First-principles data

HSE predicts that orthorhombic MoIr2Zn (Cmmm) has a DOS within ~0.4 eV of E_F of 0.376 states/eV per atom. WC predicts that cubic HfTaNbIr (F-43m) has a cell volume per atom of 17.0 Å³ per atom.